DFT results

| Formula | Space group | System | Functional | Remark | Result |
|---|---|---|---|---|---|
| AlCuPd2 (100) | I4/mmm, No. 139 | 10.0 Å film | DFT-r2SCAN | - | average distance from each atom to its closest neighbor 2.584 angstrom; slab thickness d between the centres of the outermost atoms 8.062 angstrom; minimum nearest-neighbour distance 2.558 angstrom |
| Mg2RhNiSb2 | Ibam | (010) surface, 12.4 Å film | DFT-r2SCAN | - | average distance from each atom to its closest neighbor 2.652 angstrom; slab thickness d between the centres of the outermost atoms 9.516 angstrom; minimum nearest-neighbour distance 2.599 angstrom |
| CoLa2Ba (11-20) | P-3m1, No. 164 | 6.1 Å film | DFT-r2SCAN | - | average distance from each atom to its closest neighbor 2.849 angstrom; slab thickness d between the centres of the outermost atoms 4.446 angstrom; minimum nearest-neighbour distance 2.351 angstrom |
| AuNiBa6 (11-20) | P-31c, No. 163 | 7.7 Å film | DFT-r2SCAN | - | average distance from each atom to its closest neighbor 3.036 angstrom; slab thickness d between the centres of the outermost atoms 7.017 angstrom; minimum nearest-neighbour distance 2.763 angstrom |
| In6P5As (100) | C2, No. 5 | 12.5 Å film | DFT-HSE06 | - | average distance from each atom to its closest neighbor 2.540 angstrom; slab thickness d between the centres of the outermost atoms 10.94 angstrom; minimum nearest-neighbour distance 2.516 angstrom |
| CrRuIrGa | - | (110) film, about 10 Å thick, with Mo for the outermost Cr | DFT-PBEsol | - | average distance from each atom to its closest neighbor 2.541 angstrom; vertical distance between the top and bottom atoms 9.220 angstrom; nearest-neighbor distance between a substituted site and the rest of the film 2.570 angstrom |
| RuSc6P2 (10-10) | P-62m, No. 189 | 6.2 Å film | DFT-r2SCAN | - | average distance from each atom to its closest neighbor 2.643 angstrom; slab thickness d between the centres of the outermost atoms 4.797 angstrom; minimum nearest-neighbour distance 2.599 angstrom |
| IrKSe2 (11-20) | R-3m, No. 166 | 5.8 Å film | DFT-r2SCAN | - | average distance from each atom to its closest neighbor 2.654 angstrom; slab thickness d between the centres of the outermost atoms 5.052 angstrom; minimum nearest-neighbour distance 2.414 angstrom |
| Sr2N2Cl (010) | C2/c, No. 15 | 6.1 Å film | DFT-r2SCAN | - | average distance from each atom to its closest neighbor 2.095 angstrom; slab thickness d between the centres of the outermost atoms 4.650 angstrom; minimum nearest-neighbour distance 1.284 angstrom |
| Ta4GeSi (101) | P4/mcc, No. 124 | 7.9 Å film | DFT-r2SCAN | - | average distance from each atom to its closest neighbor 2.584 angstrom; slab thickness d between the centres of the outermost atoms 6.652 angstrom; minimum nearest-neighbour distance 2.481 angstrom |
| CoBaTe2O8 (100) | C2/m, No. 12 | 12.7 Å film | DFT-r2SCAN | - | average distance from each atom to its closest neighbor 1.884 angstrom; slab thickness d between the centres of the outermost atoms 11.78 angstrom; minimum nearest-neighbour distance 1.597 angstrom |
| AgRh2Zr2 (100) | P4/mbm, No. 127 | 11.2 Å film | DFT-r2SCAN | - | average distance from each atom to its closest neighbor 2.717 angstrom; slab thickness d between the centres of the outermost atoms 9.662 angstrom; minimum nearest-neighbour distance 2.641 angstrom |
| Cr2As | P4/nmm | (100) surface, 8.7 Å film | DFT-PBEsol | doubtful | average distance from each atom to its closest neighbor 2.400 angstrom; slab thickness d between the centres of the outermost atoms 7.378 angstrom; minimum nearest-neighbour distance 2.375 angstrom |
| In3Cu2RhMg3 (10-10) | P-62m, No. 189 | 19.7 Å film | DFT-r2SCAN | - | average distance from each atom to its closest neighbor 2.710 angstrom; slab thickness d between the centres of the outermost atoms 18.32 angstrom; minimum nearest-neighbour distance 2.617 angstrom |
| In3ZnSr4 (110) | P4/mmm, No. 123 | 8.3 Å film | DFT-r2SCAN | - | average distance from each atom to its closest neighbor 3.410 angstrom; slab thickness d between the centres of the outermost atoms 5.892 angstrom; minimum nearest-neighbour distance 3.213 angstrom |
| PtRh4Ti5 (101) | P4/mmm, No. 123 | 11.4 Å film | DFT-r2SCAN | - | average distance from each atom to its closest neighbor 2.587 angstrom; slab thickness d between the centres of the outermost atoms 10.57 angstrom; minimum nearest-neighbour distance 2.495 angstrom |